r2SCAN+U+rVV10 predicts that Fe2CrI8 (Cm, #8) has an electrons per atom (filled shells, Fe 3d) of 6.2, a band centre from the valence band top (filled shells, Fe 3d) of -4.85 eV, an electrons per atom (filled shells, Cr 3d) of 4.7, a band centre from the valence band top (filled shells, Cr 3d) of -2.59 eV, an electrons per atom (filled shells, I 5p) of 5.3 and a band centre from the valence band top (filled shells, I 5p) of -1.98 eV.